Calculated properties

r2SCAN predicts that UAl<sub>3</sub>Si [#10] has a density of 6.30 g/cm³, a cohesive energy of 4.35 eV/atom and a states at Fermi level of 0.511 per eV per atom.
r2SCAN predicts that TiNb<sub>7</sub>B<sub>8</sub>S<sub>8</sub> [#156] has a density of 5.12 g/cm³, a cohesive energy of 6.09 eV/atom and a states at Fermi level of 0.29 per eV per atom.
r2SCAN predicts that La<sub>2</sub>ZnO<sub>3</sub>S [#160] has a density of 5.60 g/cm³, an energy above competing phases of 23 meV/atom and a cohesive energy of 5.89 eV/atom.
r2SCAN+rVV10 gives Tl<sub>3</sub>VSe<sub>4</sub> [#217] a density of 7.05 g/cm³, an energy above competing phases of -48 meV/atom and a cohesive energy of 3.48 eV/atom.
r2SCAN+rVV10 predicts that Ca<sub>3</sub>Be<sub>4</sub>Zn<sub>2</sub>As<sub>6</sub> [#15] has a density of 4.41 g/cm³, an energy above competing phases of 12 meV/atom and a cohesive energy of 3.70 eV/atom.
r2SCAN gives alpha-lithium metaaluminate a density of 3.42 g/cm³, an energy above competing phases of -83 meV/atom and a cohesive energy of 5.68 eV/atom. In experiments on it, the density is 3.41 g/cm³ (α).
r2SCAN predicts that LaIrInSnGe [#129] has a density of 9.02 g/cm³, an energy above competing phases of 43 meV/atom, a cohesive energy of 4.78 eV/atom and a states at Fermi level of 0.29 per eV per atom.
r2SCAN+rVV10 predicts that orthorhombic iron disulphide has a density of 4.97 g/cm³, an energy above competing phases of -141 meV/atom and a cohesive energy of 4.26 eV/atom. When it is measured, the density is 4.8813 g/cm³ (marcasite, X-ray density) and the cohesive energy is 3.92 eV per atom (marcasite).
r2SCAN predicts that Sc2CO [R-3m] has a density of 4.09 g/cm³, a cohesive energy of 6.75 eV/atom and a states at Fermi level of 0.02 per eV per atom.
r2SCAN predicts that YbGaGeH [#156] has a density of 7.91 g/cm³, an energy above competing phases of 18 meV/atom, a cohesive energy of 3.30 eV/atom and a states at Fermi level of 0.07 per eV per atom.
PBE predicts that Th<sub>3</sub>Sn [#223] has a density of 10.76 g/cm³, an energy above competing phases of 204 meV/atom, a cohesive energy of 5.64 eV/atom and a states at Fermi level of 2.27 per eV per atom.
r2SCAN+rVV10 gives CsCl-type neptunium monotelluride a density of 10.81 g/cm³, an energy above competing phases of 27 meV/atom, a cohesive energy of 4.93 eV/atom and a states at Fermi level of 0.35 per eV per atom.